Calculated properties

Q: What does G0W0 from r2SCAN + r2SCAN relaxation energies give for Sn on Zn's site in MgZnO2 (space group Pmc21) (an ordered alloy) (remark: an unsure finite-size correction; the host's gap may be too narrow; not converged with the cell's size; not checked against measurements)?
A: The trap level Et − Ev (+2/+1) is 3.25 eV.

Q: What does harmonic transition-state theory on rev-vdW-DF2 give for the decomposition of surface-bound Al(CH2CHCH2)(CH3) to surface-bound Al(CH3) and CH2CHCH2 on aluminum-terminated Ni2Al3(10-11) (remark: this method missed its lab check on barriers)?
A: The lg(k_fwd/s⁻¹) at 200 °C is 9.6, the lg(k_fwd/s⁻¹) at 300 °C is 10.2, the lg(k_fwd/s⁻¹) at 400 °C is 10.6 and the log10(k_rev/s⁻¹) at 300 °C, per site at unit coverages is 4.1.

Q: What does r2SCAN+rVV10 give for the etch step (*Si)2(*SiF)SiF + F2(g) → (*Si)2SiF2 + *SiF2 (F2 breaking the Si-Si dimer bond; doped with P; P in place of a subsurface Si, two bonds from the site) on dimerized Si(100)-(2×1) with one terminal Si-F bond per dimer atom (supercell cross-section 1.18 nm²) (remark: not checked against measurements; a state is metallic, and so sensitive to the k-mesh; for very heavy doping, and the dopant's effect is uncertain by about 0.1 eV)?
A: The product energy relative to the separated reactants is -8.40 eV.

Task: estimate the harmonic transition-state theory on RPBE//rev-vdW-DF2 result for the decomposition of SiHCl3* to SiCl3* + H* over Ni/Si-terminated NiSi(111) in the presence of coadsorbed CH2CHCH2 (1.7 nm⁻²) (cell cross-section 1.16 nm^2) (remark: any barrier to entering the layer is left out; may be too fast, as any rise to the separated fragments isn't counted).
Answer: log10 of the reactive sticking probability at 300 °C, assuming no blocking by the layer -10.4

Task: estimate the B3LYP-D4/C-PCM result for the transition state for acid hydrolysis of the W-O bond of WO2(OH)-OWO2OH (a WO3 cluster model) by H3O⁺ in water (6 further explicit waters, etchant at 1 mol/L, hydrolysis; at this point: W-O breaks).
Answer: internuclear distance of the scissile W–O bond to the leaving group 2.963 Å and absolute value of the imaginary frequency 37 cm-1

Q: What does r2SCAN give for a single F atom inserted into amorphous Ru50Ta50 (single supercell, lowest-energy position, d(Ta) = 2.09, 2.14, 2.19 Å) (remark: a learned potential made the glass)?
A: The vibration frequency of the softest of the three fluorine modes in a static host is 132 cm-1, the F vibrational frequency (host atoms fixed, middle of three modes) is 365 cm-1 and the highest of the three F vibrational frequencies with host atoms fixed is 421 cm-1.

Task: estimate the r2SCAN result for a Ti atom (bonded to 1 H at 1.76 Å and 5 N at 2.03 to 2.15 Å; bonded to the added H; in the electrode's outer plane) at interstitial H (1.6 Å into the amorphous HfO2 from the electrode's outer plane) in a stack of amorphous HfO2 film with TiN(001) top and bottom electrodes (remark: one small model of the interface; the stack has a lower, rebuilt form; includes a wider rearrangement of the stack; atoms move off their sites).
Answer: Bader partial charge q of titanium (ground state) 1.79 e

Task: estimate the r2SCAN+rVV10//rev-vdW-DF2 result for the reaction Ru(EtCp)(dmpd)(g) + 29/2 O2(g) → Ru(s) + 14 CO2(g) + 9 H2(g) + H2O(g) (dmpd: 2,4-dimethylpentadienyl) (remark: this method missed its lab check, putting depositions too far uphill).
Answer: electronic energy of reaction -55.28 eV, Gibbs free energy of reaction at 200 °C and 1 bar partial pressure of each gas -61.18 eV, Gibbs free energy of reaction at 300 °C and 1 bar partial pressure of each gas -62.15 eV and Gibbs free energy of reaction at 400 °C and 1 bar partial pressure of each gas -63.14 eV

Task: estimate the LAK on r2SCAN geometries result for an In atom (with a share of the trapped electrons; neighbours O at 2.17, 2.20, 2.23, 2.24 and 2.24 Å; nearest metal Zn at 3.17 Å; 2.1 Å from the defect) at an O vacancy (charge 0; the missing O was bonded to 2 In and 2 Zn; nearest metals Zn at 1.7 Å, In at 2.1 Å, In at 2.1 Å, Zn at 2.7 Å and Zn at 3.3 Å) in a-InZnO (In:Zn = 1:2) (remark: such values missed their lab check, which had only other elements; a learned potential made the glass; it may ionize in a larger cell).
Answer: C_Q(¹¹⁵In) -133 MHz and quadrupole asymmetry parameter η 0.53

Task: estimate the PBE0-D3(BJ)/SMD//B3LYP-D4 result for the aqueous cleavage of the Si-Si bond of SiF3-SiH2PH2 (a cluster model of phosphorus-doped silicon) by F⁻ (3 further explicit waters, etchant at 1 mol/L, associative path) (remark: this method missed its lab check).
Answer: G(first intermediate, adduct) − G(separated reactants) at 25 °C -15.1 kJ/mol, Gibbs energy of the Si–O bond-forming transition state (TS2) at 25 °C measured from the reactants at infinite separation 3.8 kJ/mol, G_rel of intermediate 2 (adduct, 25 °C, reference: reactants at infinite separation) 1.0 kJ/mol, Gibbs energy of the third transition state relative to the separated reactants (Si-Si breaks and 2 H transfers, 25 °C) 52.2 kJ/mol and G(product complex) − G(separated reactants) at 25 °C -112.3 kJ/mol

Q: What does HSE06 on r2SCAN geometries give for a Zn atom (bonded to 3 O and 1 H; to 5 O without the defect; 1.70 Å from the defect) at an O vacancy with one H 2.5 Å away (charge -1; as H on metal; the missing O was bonded to 1 In and 3 Zn; the metals nearest to the vacant site are Zn at 1.5 Å, Zn at 1.7 Å, In at 2.1 Å, Zn at 2.1 Å and Zn at 3.1 Å) in amorphous In-Zn oxide (In:Zn = 1:3) (remark: such values missed their lab check; a learned potential made the glass; it may ionize in a larger cell; metals trap two of the electrons, and in HSE06 such forms are almost never as stable as charge +1)?
A: The electric quadrupole interaction constant C_Q(⁶⁷Zn) is -20.3 MHz.

Task: estimate the transition-state theory with Eckart tunneling on CCSD(T)//ωB97X-D3(BJ) result for the gas-phase abstraction reaction of NbF5 with GeH3 to give NbF4 and GeH3F (remark: not checked against measurements; its basis overbinds saddles with such heavy atoms, so the barrier is probably too low).
Answer: log10(k∞/cm³ molecule⁻¹ s⁻¹) at 100 °C -16.7, log10(k∞/cm³ molecule⁻¹ s⁻¹) at 200 °C -16.0, log10(k∞/cm³ molecule⁻¹ s⁻¹) at 300 °C -15.5 and log10(k∞/cm³ molecule⁻¹ s⁻¹) at 400 °C -15.2

Q: What does r2SCAN-D4//ωB97X-D3(BJ) give for HfHF3 + BH3 → HfH2F2 + BH2F (gas-phase ligand exchange) (remark: not checked against measurements)?
A: The enthalpy change of the reaction at 298 K is 85.9 kJ/mol.

Task: estimate the r2SCAN on HSE06 geometries result for zirconium-site chromium in m-zirconium(IV) oxide (charge -1, spin 3/2, about C1 symmetry, nucleus: O with 3 Zr at 2.08 to 2.14 Å, 2.79 Å from the atom with the most spin).
Answer: e²qQ/h for ¹⁷O 1.86 MHz and atomic spin population (Voronoi partitioning) 0.015 electrons

Q: What does r2SCAN give for a Ga atom (bonded to 4 O; 3.80 Å from the defect) at an O vacancy holding one H (charge -1; as H on metal; the missing O was bonded to 2 Ga and 1 Zn; nearest metals Ga at 1.5 Å, Ga at 1.6 Å, Zn at 2.0 Å, Ga at 3.5 Å and Zn at 3.5 Å) in amorphous In-Ga-Zn-O (In:Ga:Zn = 1:3:2) (remark: not checked against measurements; a learned potential made the glass; metals trap two of the electrons, and in HSE06 such forms are almost never as stable as charge +1; without the cell's charged background, about 0.2 eV higher per unit of positive charge; with the core hole its sign may differ)?
A: The ΔEB(Ga 1s, initial state) with respect to the pristine-film Ga average is -0.18 eV and the defect-induced initial-state shift in the Ga 1s binding energy of the same atom is -0.26 eV.

Q: What does LC-ωPBE-D3(BJ)/SMD//B3LYP-D4 with no outer waters give for the aqueous conversion of [WCl2(OH)3(H2O)]⁻ (octahedral, triplet) to [WOCl2(OH)(H2O)]⁻ (trigonal bipyramidal, singlet) (H₂O(l) used to balance the equation) (remark: not checked against measurements)?
A: The standard Gibbs free energy change at 25 °C is 64.1 kJ/mol.

Task: estimate the PBEsol ΔSCF on r2SCAN geometries result for Sc on Ga's site next to Si on Ga's site in wurtzite GaN (space group P63mc) (charge +1, atom: Si with 4 N at 1.75 to 1.79 Å, part of the defect) (remark: such values missed their lab check; the frozen core may make Si's shifts 10 to 20% too large).
Answer: Si 2p core-level binding energy shift relative to substitutional Si on the Ga site in charge state +1 -0.09 eV

Q: What does r2SCAN molecular dynamics give for a recoiling Sb atom in Sb2Te3 (tetradymite structure, bonded to 6 Te, 140-atom cell at 0 K, at r2SCAN+rVV10's lattice, kicked about 3° off the line of one of its bonds, away from that neighbour, 3° from pointing at a bonded neighbour, 127° from the c axis, on a line that passes 0.2 Å from the Te atom 3.2 Å ahead) (remark: not checked against measurements)?
A: The threshold displacement energy for any permanent damage is 21.6 eV and the threshold displacement energy for Frenkel pair formation (not necessarily involving the struck atom) is 21.6 eV.

Q: What does DD-RSH-CAM give for aluminum-site copper in cubic ordered Ga0.25Al0.75P (space group P-43m) (alloy with ordered site occupancies) (remark: less sure for a partly filled d or f shell; this method missed its lab check)?
A: The trap level Et − Ev (0/-1) is 0.46 eV, the trap depth Ec − Et (0/-1) is 2.00 eV, the trap level Et − Ev (-1/-2) is 1.84 eV and the trap depth Ec − Et (-1/-2) is 0.62 eV.

Q: What does r2SCAN+rVV10 give for the etch step Cl2(g) → Cl (on 1 Al) + Cl (on 1 O) (Cl2 breaking its Cl-Cl bond) on clean (1-102) face of α-phase Al2O3 (supercell cross-section 1.22 nm²)?
A: The TS bond distance of the Cl–Cl bond cleaved in the reaction is 2.31 Å.

Q: What does r2SCAN give for an O atom (bonded to 1 In and 3 Zn; 3.38 Å from the defect) at an O vacancy holding one H (charge -1; as H on metal; the missing O was bonded to 1 In, 1 Ga and 1 Zn; nearest metals Zn at 1.7 Å, Ga at 1.7 Å, In at 2.3 Å, In at 2.8 Å and Zn at 3.2 Å) in amorphous In-Ga-Zn-O (In:Ga:Zn = 2:1:3) (remark: such values missed their lab check; a learned potential made the glass; it may ionize in a larger cell; metals trap two of the electrons, and in HSE06 such forms are almost never as stable as charge +1)?
A: The oxygen-17 quadrupolar coupling C_Q is -1.64 MHz and the quadrupole asymmetry parameter η is 0.56.

Q: What does transition-state theory on HSE06-D3(BJ)//r2SCAN+rVV10 give for the ligand transfer F* + SiH4 → H* + SiH3F, which hands H to a top Zn atom (originally bonded to 4 F and 1 O) on surface-fluorinated wurtzite ZnO(10-10), θ(F) = 11.9 nm⁻² (1.34 nm^2 surface supercell) (remark: r2SCAN+rVV10 missed its lab check on barriers; the surface is metastable, as it has a lower form)?
A: The log10(rate/s⁻¹) per free site, from the gas at 1 Torr and 150 °C is -2.1, the log10(rate/s⁻¹) per free site, from the gas at 1 Torr and 250 °C is -1.2, the log10(rate/s⁻¹) per free site, from the gas at 1 Torr and 350 °C is -0.6, the log10 of the unimolecular rate constant in s⁻¹ at 150 °C, adsorbed state to transition state is 4.1, the log10 of the unimolecular rate constant in s⁻¹ at 250 °C, adsorbed state to transition state is 5.5 and the log10 of the unimolecular rate constant in s⁻¹ at 350 °C, adsorbed state to transition state is 6.5.

Task: estimate the transition-state theory on HSE06-D3(BJ)//r2SCAN+rVV10 result for the ligand transfer F* + TiCl4 → Cl* + TiFCl3, which hands Cl to a top Sn atom (originally bonded to 6 F; already with 1 Cl in place of as many F) on (001) facet of SnF4 (1.65 nm^2 surface supercell) (remark: r2SCAN+rVV10 missed its lab check on barriers; a lower path may exist; the products lie above the transition state; the saddle may be that of another motion).
Answer: log10(rate/s⁻¹) per free site, from the gas at 1 Torr and 150 °C -6.1, log10(rate/s⁻¹) per free site, from the gas at 1 Torr and 250 °C -5.0, log10(rate/s⁻¹) per free site, from the gas at 1 Torr and 350 °C -4.3, log10 of the unimolecular rate constant in s⁻¹ at 150 °C, adsorbed state to transition state 1.5, log10 of the unimolecular rate constant in s⁻¹ at 250 °C, adsorbed state to transition state 3.3 and log10 of the unimolecular rate constant in s⁻¹ at 350 °C, adsorbed state to transition state 4.5

Task: estimate the LAK on r2SCAN geometries result for an In atom (neighbours O at 2.07, 2.08, 2.11 and 2.12 Å; nearest metal Zn at 2.91 Å; 4.34 Å from the defect) at an O vacancy with one H 3.6 Å away (charge 0; as H on metal; the missing O was bonded to 1 In, 1 Ga and 2 Zn; the metals nearest to the vacant site are In at 2.0 Å, In at 2.0 Å, Zn at 2.1 Å, Ga at 2.6 Å and Zn at 3.3 Å) in amorphous In-Ga-Zn-O (In:Ga:Zn = 1:1:2) (remark: not checked against measurements; a learned potential made the glass; it may ionize in a larger cell; the isotropic part lacks core polarization; this form is never the stable one in HSE06).
Answer: ¹¹⁵In isotropic hyperfine coupling constant 130 MHz, ¹¹⁵In hyperfine coupling tensor principal component (smallest in magnitude) 129 MHz, principal ¹¹⁵In hyperfine coupling constant of intermediate magnitude 129 MHz and ¹¹⁵In A-tensor principal value (largest by absolute value) 132 MHz